DFT results

We ran DFT (r2SCAN) on the (001) surface of La5Ru2Bi in I4/mcm (remark: perhaps lowered by a distortion) and found that its surface energy per unit area is 0.63 J/m².

When tetragonal IrB(103) in No. 109 is calculated with DFT (r2SCAN), the surface energy per unit area is 1.83 J/m².

We ran DFT (r2SCAN) on trigonal Nb₂W₃Mo₄(112̄0) in No. 164 and found that its surface energy per unit area is 3.11 J/m².

We ran DFT (r2SCAN) on tetragonal LaCdBiO(103) in No. 129 (remark: may be polar) and found that its surface energy per unit area is 0.61 J/m².

When trigonal Ir₂WO₆(011̄1) in No. 150 is calculated with DFT (r2SCAN) (remark: may be polar), the surface energy per unit area is 1.75 J/m².

When triclinic Cs₁₄(Te₃)(PO₄)₄(010) in No. 1 is calculated with DFT (r2SCAN), the surface energy per unit area is 0.19 J/m².

When hexagonal CuBS₂(0001) in No. 176 is calculated with DFT (r2SCAN), the surface energy per unit area is 0.14 J/m².

When tetragonal LiZn₂InTe₄(110) in No. 121 is calculated with DFT (r2SCAN), the surface energy per unit area is 0.32 J/m².

When cubic As₂Te₃(110) in No. 206 is calculated with r²SCAN+D4 (remark: perhaps lowered by a distortion), the surface energy per unit area is 0.32 J/m².

When orthorhombic CsMn₄AsTe₃(001) in No. 38 is calculated with r²SCAN+rVV10, the surface energy per unit area is 0.22 J/m².

We ran DFT (r2SCAN) on rhombohedral MgOs₂O₆(011̄5) in No. 146 (remark: may be polar) and found that its surface energy per unit area is 1.35 J/m².

When the (310) surface of TeO2 in I-42d is calculated with r²SCAN+D4, the surface energy per unit area is 0.44 J/m².